{"compound": "Zr3Mn3BAs2", "space_group": "P-62m", "method": "r²SCAN", "ρ [g/cm³]": 7.05, "decomposition energy (negative if stable) [meV/atom]": 47, "atomisation energy per atom [eV/atom]": 5.06, "density of states at the Fermi energy [per eV per atom]": 0.30}
{"compound": "sodium fluoride (NaF)", "space_group": "#194", "method": "r²SCAN, from the elastic constants", "longitudinal elastic wave velocity of the polycrystalline aggregate [km s⁻¹]": 5.83, "polycrystalline transverse sound velocity [km s⁻¹]": 3.39, "Debye temperature (T_D) derived from the elastic tensor [K]": 484, "measured": "NaF (NaCl structure, Fm-3m): longitudinal speed of sound = 5.663 km/s (polycrystal, derived from elastic constants and density, VRH average), transverse speed of sound = 3.323 km/s (polycrystal, derived from elastic constants and density, VRH average); NaF (phase not stated): Debye temperature = 492 K (limit as T approaches 0 K)"}
{"compound": "zirconium(I) bromide (ZrBr)", "space_group": "#166", "method": "rev-vdW-DF2", "formation energy per atom [eV/atom]": -1.04}
{"compound": "Si: silicon with 1 C, 1 O and 2 Si added, structure 24b07a", "method": "PBEsol", "energy relative to the initial configuration [eV]": 0.69}
{"compound": "Ba₂Ir₃PtSn₄ intermetallic", "space_group": "#129", "system": "NSP calculation", "method": "PBE", "formation energy per atom [eV/atom]": -0.51}
{"compound": "sodium sulfhydrate (NaHS)", "space_group": "#11", "method": "r²SCAN+rVV10", "formation energy per atom [eV/atom]": -0.82, "measured": "NaHS (II, R-3m): formation enthalpy = -56.5 kcal/mol"}
{"compound": "indium tin fluoride (InSnF₃)", "space_group": "#148", "method": "optB86b-vdW", "total magnetic moment per atom [μ_B/atom]": 0.00}
{"compound": "copper(I) tetrathiophosphate (Cu₃PS₄)", "space_group": "#121", "method": "r²SCAN+rVV10", "theoretical band-gap energy [eV]": 1.25}
{"compound": "ordered SrHf₀.₅Zr₀.₅Sb", "space_group": "#115", "method": "r²SCAN+rVV10", "V/N [A^3/atom]": 28.8}
{"compound": "AlInP2 on GaInAs2 at +0.25% strain, cation first", "method": "LDA", "remark": "positive if it keeps its carrier in the second material", "valence band offset (VBO) [eV]": 0.395, "conduction-band discontinuity ΔE_C [eV]": 1.14}
{"compound": "actinium gallium germanide (AcGaGe)", "space_group": "#191", "method": "r²SCAN", "V/N [A^3/atom]": 25.9}
{"compound": "TbNi₃ZnSn intermetallic", "space_group": "#160", "method": "PBEsol", "V/N [A^3/atom]": 14.7}
{"compound": "silver magnesium fluoride (AgMgF₄)", "space_group": "#10", "method": "r²SCAN", "V/N [A^3/atom]": 13.1}
{"compound": "LiAlO2", "space_group": "P63mc", "method": "r²SCAN", "formation energy per atom [eV/atom]": -2.96, "measured": "LiAlO2 (phase not stated): formation enthalpy = -1189.6 kJ/mol, or -3.0823 eV/atom (298 K)"}
{"compound": "C-face 3C-SiC(111) terminated with 2/3 ML CN and 1/3 ML CCH under −1% strain", "method": "r²SCAN", "ionisation potential I_p [eV]": 8.81, "EA [eV]": 7.16}
{"compound": "copper aluminum germanide (Cu₂Al₃Ge)", "space_group": "#160", "method": "r²SCAN", "ρ [g/cm³]": 4.95, "atomisation energy per atom [eV/atom]": 3.87, "density of states at the Fermi energy [per eV per atom]": 0.26}